First-principles data

r2SCAN+rVV10 gives the reaction La-O + HBr → La-Br + H-O of one molecule with one La-O bond in non-crystalline La2Si2O7 (at one 2.46 Å bond picked as typical, with the attacked La bonded to 6 O, and the leaving O to 1 Si and 2 La at angles of 120° and 132° to the bond, before the molecule comes) (remark: a learned potential made the glass) a Bader charge of the attacked La of 2.26 e and a Bader charge of the leaving O of -1.54 e.